First-principles data

compound  space group  system  theory  remark  result
orthorhombic Cd2SSe  Pmmn  under 1.5 GPa pressure  PBE+rVV10L  -  theoretical band gap 0.0 eV
m-ZrO2  -  +1.6% biaxial (100) strain at constant perpendicular cell length  GGA-PBE  -  mean distance to the nearest neighbour 2.103 Å; shortest distance from Zr to its first shell of neighbours 2.070 Å; longest distance from Zr to its first shell of neighbours 2.383 Å
hexagonal CoGe  P6_3/mmc  -  LAK  -  density of states within about 0.2 eV of the Fermi level 0.884 states/eV per atom
BaHgOSe  Pm  -  HSE  doubtful: the step to a band edge, which was taken from another method's bands, may not hold here  theoretical smallest direct gap 0.578 eV